Calculations on Al4Ga3PAs6 in Cm, No. 8 ((100)-plane biaxial strain: -2%) with DFT (PBE) yield a d_max from As to its first coordination shell of 2.494 Å and a perpendicular strain ε_⊥ along the (100) normal of 1.085 %.

With DFT (PBEsol), we obtain for AlGa2As3 in Imm2, No. 44 ((001)-plane biaxial strain: -1%) a d_max from As to its first coordination shell of 2.451 Å and a perpendicular strain ε_⊥ along the (001) normal of 0.938 %.